CH3C(CH3)NH(ads) on Rh(111) | rev-vdW-DF2 | shortest bond from adsorbate C to surface Rh 2.10 Å | shortest bond from adsorbate N to surface Rh 2.07 Å | C-C bond length within the adsorbate 1.52 Å | C-N bond length within the adsorbate 1.45 Å